Simulation summary

[DFT-PBEsol] MoReSe₄, two-dimensional (2D) nanosheet, +2% in-plane biaxial strain: mean distance to the nearest neighbour = 2.506 Å, height between the outermost atoms = 3.509 Å, shortest distance from Se to its first shell of neighbours = 2.485 Å, longest distance from Se to its first shell of neighbours = 2.590 Å
[DFT-PBE] Ge3SiO8 in Cmmm, +1.5% biaxial strain in the (100) plane, other dimensions held: mean distance to the nearest neighbour = 1.863 Å, shortest distance from O to its first shell of neighbours = 1.821 Å, longest distance from O to its first shell of neighbours = 1.988 Å
[DFT-r2SCAN] ZrTaNb₄N₆ in C2/m, +2% biaxial strain parallel to (100), zero out-of-plane strain: mean distance to the nearest neighbour = 2.219 Å, shortest distance from Zr to its first shell of neighbours = 2.197 Å, longest distance from Zr to its first shell of neighbours = 2.285 Å
[DFT-PBEsol] WSSe, two-dimensional (2D) nanosheet: mean distance to the nearest neighbour = 2.444 Å, height between the outermost atoms = 3.243 Å, lattice constant a = 3.208 Å, mean distance from the W site to its 6 nearest neighbours = 2.463 Å
[DFT-PBEsol] Ti₃Pd₃Ga₂B in Amm2, same cell size and shape as Ti₃Ni₃Ga₂B: mean distance to the nearest neighbour = 2.372 Å, mean distance from the Pd site to its first shell of neighbours = 2.497 Å
[DFT-PBE] Cs3BiSbBr9 in P3m1, +2.4% uniaxial strain along [1-100], other dimensions held: mean distance to the nearest neighbour = 3.061 Å, shortest distance from Bi to its first shell of neighbours = 2.782 Å, longest distance from Bi to its first shell of neighbours = 3.010 Å
[DFT-PBEsol] Ta₂NbC₃ in Amm2, same cell size and shape as Ta₂NbN₃: mean distance to the nearest neighbour = 2.213 Å, mean distance from the C site to its 6 nearest neighbours = 2.216 Å
[DFT-PBE] In₂CTe in R3m, +1.5% uniaxial deformation along [0001], cell otherwise fixed: mean distance to the nearest neighbour = 2.394 Å, shortest distance from Te to its first shell of neighbours = 2.829 Å, longest distance from Te to its first shell of neighbours = 3.270 Å
[DFT-PBEsol] Ag₃NaS₂ in Ibam, same cell size and shape as Ag₃CuS₂: mean distance to the nearest neighbour = 2.288 Å, mean distance from the Na site to its 4 nearest neighbours = 2.472 Å
[DFT-PBEsol] ordered Ga₀.₇₅Al₀.₂₅N in Cm, +2.4% uniaxial deformation along [001], cell otherwise fixed: mean distance to the nearest neighbour = 1.935 Å, shortest distance from N to its first shell of neighbours = 1.915 Å, longest distance from N to its first shell of neighbours = 1.979 Å
[DFT-PBEsol] HfMoSi in Pnma, +1.12% shear strain between [100] and [010]: mean distance to the nearest neighbour = 2.562 Å, shortest distance from Si to its first shell of neighbours = 2.493 Å, longest distance from Si to its first shell of neighbours = 2.879 Å
[PBE+D3(BJ)] VSnS4 in C2/m, +2.4% uniaxial strain along [001], other dimensions held: mean distance to the nearest neighbour = 2.417 Å, shortest distance from V to its first shell of neighbours = 2.378 Å, longest distance from V to its first shell of neighbours = 2.401 Å
[DFT-PBEsol] elpasolite Rb₂KGaF₆ in Fm3̄m (remark: doubtful): mean distance to the nearest neighbour = 2.223 Å, mean distance from the Ga site to its 6 nearest neighbours = 1.927 Å
[DFT-PBE] ordered PbS₀.₂Te₀.₈ in I4/mmm, strained +1.12% in shear between [001] and [100]: mean distance to the nearest neighbour = 3.153 Å, shortest distance from S to its first shell of neighbours = 2.980 Å, longest distance from S to its first shell of neighbours = 3.241 Å
[DFT-PBE] In₃Ga₃WO₁₂ in R3, +2% biaxial strain parallel to (0001), zero out-of-plane strain: mean distance to the nearest neighbour = 1.983 Å, shortest distance from In to its first shell of neighbours = 2.126 Å, longest distance from In to its first shell of neighbours = 2.558 Å
[DFT-r2SCAN] Sc3In3AlN7 in Cm, +3% biaxial strain in the (001) plane, other dimensions held: mean distance to the nearest neighbour = 2.241 Å, shortest distance from Al to its first shell of neighbours = 2.137 Å, longest distance from Al to its first shell of neighbours = 2.248 Å
[DFT-PBEsol] GeSi₁₄C in P3m1, +1.6% uniaxial deformation along [112̄0], cell otherwise fixed: mean distance to the nearest neighbour = 2.274 Å, shortest distance from Si to its first shell of neighbours = 1.929 Å, longest distance from Si to its first shell of neighbours = 2.403 Å
[DFT-PBEsol] YNi2Al3 in P6/mmm, -4.5% biaxial strain in the (11-20) plane, other dimensions held: mean distance to the nearest neighbour = 2.457 Å, shortest distance from Ni to its first shell of neighbours = 2.356 Å, longest distance from Ni to its first shell of neighbours = 2.442 Å
[DFT-PBEsol] Mn₃Co₃Sn₂ in P4mm, +2.25% uniaxial deformation along [100], cell otherwise fixed (remark: not the ground state): mean distance to the nearest neighbour = 2.584 Å, shortest distance from Mn to its first shell of neighbours = 2.544 Å, longest distance from Mn to its first shell of neighbours = 2.756 Å
[DFT-PBE] SnSi7C8 in P3m1, +4.5% shear strain between [0001] and [1-100]: mean distance to the nearest neighbour = 1.904 Å, shortest distance from C to its first shell of neighbours = 1.849 Å, longest distance from C to its first shell of neighbours = 2.060 Å
[DFT-PBE] ZrSnSe₄, two-dimensional (2D) nanosheet: mean distance to the nearest neighbour = 2.715 Å, height between the outermost atoms = 3.202 Å, lattice constant a = 3.787 Å, lattice constant b = 6.780 Å, mean distance from the Se site to its 3 nearest neighbours = 2.737 Å
[DFT-PBEsol] ZrVSe2Te2, sheet, +0.8% biaxial strain in its plane: mean distance to the nearest neighbour = 2.609 Å, height between the outermost atoms = 3.419 Å, shortest distance from Te to its first shell of neighbours = 2.743 Å, longest distance from Te to its first shell of neighbours = 2.897 Å
[DFT-PBEsol] ZnMn₃O₇ in R3̄, +2% biaxial strain parallel to (0001), zero out-of-plane strain: mean distance to the nearest neighbour = 1.893 Å, shortest distance from O to its first shell of neighbours = 1.863 Å, longest distance from O to its first shell of neighbours = 1.989 Å
[DFT-PBE] Ti₂MoRu in P2/m, same cell size and shape as Ti₂MoFe: mean distance to the nearest neighbour = 2.577 Å, mean distance from the Ru site to its 14 nearest neighbours = 2.839 Å